DFT results

| Compound | Symmetry | Method | Result |
|---|---|---|---|
| Zr2NbB6 | P6/mmm | DFT (r2SCAN) | formation energy -0.96 eV per atom |
| C15H16N4O4 | C2221 | r²SCAN+rVV10 | electron mass (along c) 1.8 m_e; electron mass (along a) 6.2 m_e |